DFT results

Formula, Space group, Case, Functional, Remark, Result
interstitial F atom in the subsurface layers of the Co/Si-terminated CoSi₂(110) slab, -, "F in its lowest-energy position at depths up to 2.15 Å, 1.2 atoms nm⁻²", rev-vdW-DF2, this method missed its lab check on pure metals, "energy of absorption per F atom from HF gas, releasing ½ H₂ gas (negative for exothermic uptake) 2.78 eV; E_rel with respect to F_ads 3.98 eV"
alpha-quartz SiO₂, -, "P-P pair (P_Si–P_Si), total magnetic moment 1 μB for q = +1 and 0 μB for q = 0", DFT-HSE06, one charge is never the lowest (negative U), (+/0) charge transition level above the VBM 3.66 eV; (+/0) charge transition level below the CBM 4.16 eV
amorphous In-Ga-Zn oxide (In:Ga:Zn = 1:4:1), -, "Ga atom (with a share of the trapped electrons; neighbours O at 1.97, 2.01 and 2.04 Å; nearest metal Zn at 2.90 Å; 1.65 Å from the defect) at an O vacancy with one H 3.1 Å away (charge -1; as H on metal; the missing O was bonded to 3 Ga; the metals nearest to the vacant site are Ga at 1.6 Å, Ga at 2.3 Å, Ga at 2.6 Å, Ga at 3.0 Å and Zn at 3.2 Å)", LAK ΔSCF on r2SCAN geometries, "not checked against measurements; a learned potential made the glass; it may ionize in a larger cell; metals trap two of the electrons, and in HSE06 such forms are almost never as stable as charge +1; includes a lasting rearrangement of the glass; without the cell's charged background, about 0.2 eV higher per unit of positive charge", Ga 2p XPS binding energy shift vs. the mean over Ga atoms in the defect-free film -1.30 eV
t-ZrO₂:Y (P42/nmc) with 12.5% Y on the cation sublattice and 3.12% charge-compensating V_O on the O sublattice, -, "epitaxially strained to the (001) plane of the polar phase at 0% biaxial strain, in its own lowest-energy orientation, single Zr₂₈Y₄O₆₂ SQS", DFT (LDA), the same calculation in r2SCAN+rVV10 missed its lab check; linear only in small fields, mean static k value at fixed strain 36.0; ε⊥ at constant strain (4-fold axis in-plane) 39.2; smallest principal component of the clamped static dielectric tensor 27.8; intermediate principal value of the clamped static dielectric tensor 35.9; largest principal static dielectric constant at fixed strain 44.4
clean InAs(110), -, "reaction Bi (adatom) + As (top layer) → Bi (top layer) + As (adatom) (incorporation of an adatom), 1.57 nm² cell", HSE06-D3(BJ)//r2SCAN+rVV10, not checked against measurements, "energy of incorporation, negative when favorable 0.48 eV"
amorphous In-Ga-O with In:Ga = 1:5, -, "O atom (neighbours Ga at 1.79 Å (which has 4 O), In at 2.00 Å (4 O); 2.5 Å from the defect) at an O vacancy (charge +2; the missing O was bonded to 4 Ga; nearest metals Ga at 2.2 Å, Ga at 2.3 Å, Ga at 3.1 Å, Ga at 3.1 Å and Ga at 3.1 Å), 1 eV broadening applied, energy calibrant: measured ZnO peak", r2SCAN with half a core hole, not checked against measurements; a learned potential made the glass; includes a lasting rearrangement of the glass, "X-ray absorption cross-section σ at O K-edge peak 1 of 5 0.59 Mb; σ_peak (O K-edge, 2nd of 5 peaks) 0.75 Mb; photoabsorption cross-section σ at the 3rd of 5 O K-edge peaks 0.78 Mb; photoabsorption cross-section σ at O K-edge peak 4 of 5 0.83 Mb; photoabsorption cross-section σ at O K-edge peak 5 of 5 0.42 Mb"
Si, -, "Zn-Ni pair (Zn_Si–Niᵢ), charge 0, spin 1, about C3v symmetry, nucleus: Ni with 1 Zn at 2.30 Å and 6 Si at 2.48 to 2.59 Å, part of the defect and with the most spin", DD-PBE0 on HSE06 geometries, not checked against measurements; the ground state is unsure, eQV_zz/h for ⁶¹Ni 11.6 MHz
the reaction MoF6* → MoF5* + F* on Si-terminated Mo3Si(110) precovered with 14.8 F per nm², -, 1.35 nm² cell, harmonic transition-state theory on r2SCAN+rVV10//rev-vdW-DF2, "the same calculation in rev-vdW-DF2 missed its lab check on clean surfaces' barriers; the layer has a lower arrangement that the search missed; the saddle has no imaginary mode on a rigid slab; the surface itself rearranges; the layer rearranges into a higher form than its reference, and a lower one may exist; may include a further rebuilding of the surface; any barrier to entering the layer is left out", "common logarithm of the reaction probability per surface collision from the gas phase at 300 °C, layer blocking not included 0.0"
Hf₂Si₂O₅N₂ glass, -, "reaction Si-O + NH3 → Si-NH2 + H-O of one molecule with one Si-O bond, single Si–O bond (1.59 Å) selected for a low-lying transition state, with the Si under attack coordinated by 3 O + 1 N and the leaving O coordinated by 1 Si + 1 Hf, angle to the bond 132°", transition-state theory on r2SCAN+rVV10, "not checked against measurements; a learned potential made the glass; other bonds change too; the highest of 3 saddles; includes the molecule's move from another atom, where it may react more easily; rough, as the saddle's unstable mode wasn't resolved; no tunnelling or back reaction", base-10 logarithm of the ZPE-inclusive rate prefactor in s⁻¹ at 25 °C 12.9; base-10 logarithm of the ZPE-inclusive rate prefactor in s⁻¹ at 400 °C 12.6; base-10 logarithm of the ZPE-inclusive rate prefactor in s⁻¹ at 900 °C 12.5
aminated m-HfO₂(001) with 3.8 bridging NH₂/nm² and 3.8 bridging OH/nm², -, "surface N atom (bonded to 2 H and Hf, and to Sn of the adsorbate; 0.5 Å above the adsorbate-free surface's top heavy atom) beside reacted Sn(NMe2)4 (turned into C8H25N4Sn (with H from the slab, on Hf and N)), 0.95 nm⁻² coverage", r2SCAN ΔSCF on r2SCAN+rVV10 geometries, "its lab check passed, but had no case like this; the surface is metastable, as it has a lower form; other products may be lower", "N 1s BE (vs. E_vac of the adsorbate-free surface, one-point calibration to experiment) 402.50 eV"
an O vacancy near the interface of amorphous La2O3 on amorphous SiO2, -, "4.6 Å into the amorphous SiO2 from interface 2, at a site bonded to 2 Si, Fermi level at the VBM of amorphous La2O3, against O2 molecules", DFT-HSE06, one site in one model; includes a wider rearrangement of the stack; not converged with the cell's size; not checked against measurements, defect formation energy in charge state +1 4.96 eV
the gas-phase protolysis RhF6 + CH3CH(CH3)OH → Rh(CH3CH(CH3)O)F5 + HF, -, -, PBE0-D3(BJ)//ωB97X-D3(BJ), "the same calculation in ωB97M-V missed its lab check on transition metals' reaction enthalpies; spin-contaminated; a ground state's spin is unsure; a species has a lower, rearranged form", enthalpy of reaction at 298 K -118.5 kJ mol⁻¹
GaAs, -, "O-Te pair (O_As–Te_As), charge +1, spin 1/2, about C1 symmetry, nucleus: As with 4 Ga at 2.44 to 2.46 Å, 2.46 Å from the atom with the most spin", DFT-HSE06, this charge is never the stable one; the isotropic part lacks core polarization; in a test radical the isotropic part was over 25% off the all-electron value, Fermi contact hyperfine constant of ⁷⁵As 84.3 MHz; ⁷⁵As anisotropic hyperfine constant b (A∥ = a + 2b) 14.8 MHz
TaSi₂, "P6₂22, no. 180", "S in an interstitial position, preferred site, S from H₂S with H₂ evolution", PBEsol on rescaled r2SCAN geometries, not checked against measurements, heat of solution without zero-point correction 5.07 eV; heat of solution with the ZPE correction calculated in r2SCAN 5.00 eV
Al(N(CH₃)₂)F₂* → AlF₂* + N(CH₃)₂* on the Al-terminated Ni₂Al₃(10-11) surface, -, -, r2SCAN+rVV10//rev-vdW-DF2, "the same calculation in rev-vdW-DF2 missed its lab check; the barrier may be far too high, as the path may not begin at the reactant's lowest pose", "activation energy from the adsorbed reactant 1.08 eV; transition-state level on the energy profile, with the gas-phase reactant as zero -2.06 eV"
ordered Hf₀.₅Zr₀.₅O₂, "Pc, no. 7", "Al-W pair (Al_Zr–W_Hf), polar orthorhombic phase, Hf and Zr in alternate (001) planes, charge -1, spin 1, about C1 symmetry, nucleus: O with 1 W at 2.05 Å, 1 Al at 2.08 Å, 1 Zr at 2.11 Å and 1 Hf at 2.24 Å, 2.05 Å from the atom with the most spin", DFT-HSE06, -, oxygen-17 hyperfine interaction tensor eigenvalue closest to zero -0.19 MHz; ¹⁷O HFC principal value Aii (second largest in magnitude) -2.76 MHz; largest-magnitude principal value of the ¹⁷O hyperfine tensor 6.27 MHz; core-polarisation term of the isotropic ¹⁷O HFCC 1.27 MHz
β-Ga2O3, C2/m, "Ca on Ga's site next to Hf on Ga's site, charge +1, spin 1/2, on the Ga site with 6 O at a mean 2.00 Å and the Ga site with 6 O at a mean 2.00 Å, about C1 symmetry, nucleus: Ga with 6 O at 1.94 to 2.08 Å, 4.35 Å from the atom with the most spin", PBEsol on HSE06 geometries, the isotropic part lacks core polarization, A_iso(⁶⁹Ga) -12.3 MHz; anisotropic part (A∥ − a_iso)/2 of the ⁶⁹Ga hyperfine interaction 0.80 MHz
adsorbed NH₂ on Mo(321) with preadsorbed C₆H₆ at 1.2 per nm², -, in-plane cell area 1.67 nm², rev-vdW-DF2, this method missed its lab check on clean surfaces; the clean surface's cell may differ in width, shift in adsorption energy vs. the clean surface (positive if weaker) 0.03 eV
ZrSiO₄ glass, -, "one triplet O2 molecule, at one cell's bottleneck, in a ring of 3 Zr, 2 Si and 5 O atoms, centred 1.95 Å from the nearest atom of the undisturbed glass, closest contact O to O 2.35 Å", transition-state theory on r2SCAN+rVV10, not checked against measurements; a learned potential made the glass; bonds of the glass change; the search can miss sites where the gas takes an electron or reacts; uncertain by an order of magnitude or more; a real film may be far more permeable, log10 of that cell's dilute-gas permeability in mol/(m s Pa) at 25 °C -43.6; log10 of that cell's dilute-gas permeability in mol/(m s Pa) at 200 °C -33.3; log10 of that cell's dilute-gas permeability in mol/(m s Pa) at 400 °C -28.0; log10 of that cell's dilute-gas permeability in mol/(m s Pa) at 900 °C -22.5
4H-SiC, P63mc, "Au on Si's site, 4H polytype, charge -2, spin 1/2, on the hexagonal site of Si, about Cs symmetry, nucleus: Si with 4 C at 1.84 to 1.90 Å, 3.07 Å from the atom with the most spin, mean of 2 alike", DFT-HSE06, -, Voronoi spin population of the atom 0.019 electrons; integrated s spin density inside the atomic PAW sphere -0.002 electrons; p-orbital spin population in the atom's PAW sphere -0.003 electrons; d contribution to the site's PAW-sphere spin magnetisation 0.011 electrons
ZnO, -, "Tc incorporated on the Zn sublattice, charge +1, spin 2, about Cs symmetry, nucleus: Zn with 4 O at 1.95 to 1.96 Å, 3.41 Å from the atom with the most spin, mean of 2 alike", PBEsol on HSE06 geometries, -, CQ(⁶⁷Zn) 7.37 MHz; Voronoi spin population of the atom 0.017 electrons
gas-phase protolysis Rh(C2H4)2Cp + CH3C(O)OH → Rh(CH3C(O)O)(C2H4)2 + CpH, -, -, PW6B95-D3(BJ)//ωB97X-D3(BJ), "the same calculation in ωB97M-V missed its lab check on activation energies; part of the path wasn't followed, so the barrier may be higher", "enthalpy of activation at 298 K (singlet pathway, from separated reactants) 109.0 kJ mol⁻¹"
zinc blende AlN doped with 8.33% Y on the cation sites, -, "fully relaxed, single Al₄₄Y₄N₄₈ SQS", HSE06 on r2SCAN+rVV10 geometries, not checked against measurements, "VBO vs. wurtzite phase, anion-site alignment -0.34 eV; CBM offset from the wurtzite phase with alignment at the anions -0.68 eV"
"a-Si₂N₂O whose surface holds 1.7 NH₂, 3.4 OH and 3.4 NH per nm²", -, "C atom (bonded to 3 H and O; one of 4 alike) of intact adsorbed Hf(OMe)4, 0.85 nm⁻² coverage", HSE06 ΔSCF on r2SCAN+rVV10 geometries, "not checked against measurements; one small patch, and a learned potential made the glass; the surface is metastable, as it has a lower form", shift in carbon 1s binding energy from that of C bonded to 3 H and O in vapor-phase hafnium tetramethoxide -0.78 eV